r2SCAN shifted to the HSE06 gap+SOC run on RbLiPb2Br6 (#146) finished: theoretical E_onset − Eg = 0.05 eV, energy at which direct absorption first reaches 10 per micrometre = 3.13 eV, linear absorption coefficient (direct transitions, 589 nm) = 0.00 per μm, ideal solar cell efficiency for a 0.5 μm thick absorber with direct absorption only = 10.9 %
r2SCAN shifted to the HSE06 gap run on Na3CeU2N6 (#12) finished: theoretical E_onset − Eg = 0.04 eV, energy at which direct absorption first reaches 10 per micrometre = 2.51 eV, linear absorption coefficient (direct transitions, 589 nm) = 0.00 per μm, ideal solar cell efficiency for a 0.5 μm thick absorber with direct absorption only = 11.8 %